First-principles data

Within DFT-HSE06, Fe on Ga's site in SrLaGaO4 in I4mm is found to have a double donor level (+2/+1) above Ev of 0.86 eV, a double donor level (+2/+1) below Ec of 3.92 eV, a donor level (+1/0) above Ev of 1.24 eV, a donor ionization energy (+1/0) of 3.55 eV, an acceptor ionization energy (0/-1) of 3.57 eV and an acceptor level (0/-1) below Ec of 1.21 eV.
Within DFT-HSE06, La on Cu's site in La3CuGeS7 in P63 (remark: further charges may be stable) is found to have a transition level (+2/0) above Ev of 2.28 eV and a transition level (+2/0) below Ec of 0.43 eV.
Within DD-RSH-CAM, H in an interstitial position in calcium zinc oxide (CaZn3O4) in Cm, monoclinic is found to have a donor level (+1/0) above Ev of 4.47 eV and a donor ionization energy (+1/0) of 0.04 eV.
A Zn vacancy in AgCuZnSiTe4 in I-4, tetragonal was studied in r2SCAN+rVV10 with HSE06 band edges (remark: further charges may be stable), where its double acceptor level (-1/-2) above Ev equals 0.15 eV and its double acceptor level (-1/-2) below Ec equals 0.83 eV.
Within r2SCAN+rVV10 with HSE06 band edges, Se substituting for As in barium gallium arsenide (BaGa2As2) in P2_1/c, monoclinic (site 4e at 0.29 0.11 0.97) (remark: further charges may be stable) is found to have a transition level (+1/-1) above Ev of 1.34 eV and a transition level (+1/-1) below Ec of 0.39 eV.
Mg substituting for Al in CdAlAsSe in R3m, rhombohedral was studied in DFT-HSE06, where its acceptor ionization energy (0/-1) equals 0.07 eV and its acceptor level (0/-1) below Ec equals 1.93 eV.
Within DFT-r2SCAN, the vacancy–O complex (V_S–O_S) in 2H-MoS2 in P6_3/mmc, hexagonal is found to have an acceptor ionization energy (0/-1) of 0.63 eV.
Within r2SCAN+rVV10 with HSE06 band edges, Se vacancy in Ag2SnSeS2 in Cmc21 (remark: further charges may be stable) is found to have an acceptor ionization energy (0/-1) of 0.83 eV and an acceptor level (0/-1) below Ec of 0.21 eV.
An O vacancy in double perovskite Ba2ScSbO6 was studied in r2SCAN with HSE06 band edges (remark: further charges may be stable), where its double donor level (+2/+1) above Ev equals 2.33 eV, its double donor level (+2/+1) below Ec equals 3.01 eV, its donor level (+1/0) above Ev equals 2.45 eV and its donor ionization energy (+1/0) equals 2.90 eV.
Within DFT-HSE06, Cr substituting for Cu in bismuth copper sulfide (BiCu3S3) in P2_12_12_1, orthorhombic (site 4a at 0.06 0.17 0.6) is found to have a donor level (+1/0) above Ev of 0.88 eV, a donor ionization energy (+1/0) of 0.83 eV, an acceptor ionization energy (0/-1) of 1.50 eV and an acceptor level (0/-1) below Ec of 0.21 eV.
Within r2SCAN with HSE06 band edges, a S antisite on the Zn site in Zn5SeS4 in I-4m2, tetragonal (site 4e at 0 0 0.2) is found to have a double acceptor level (-1/-2) above Ev of 2.04 eV and a double acceptor level (-1/-2) below Ec of 1.00 eV.
S substituting for N in Zn4P6ON12 in I-43m, cubic was studied in DFT-HSE06, where its donor level (+1/0) above Ev equals 3.92 eV, its donor ionization energy (+1/0) equals 0.71 eV, its acceptor ionization energy (0/-1) equals 3.92 eV and its acceptor level (0/-1) below Ec equals 0.71 eV.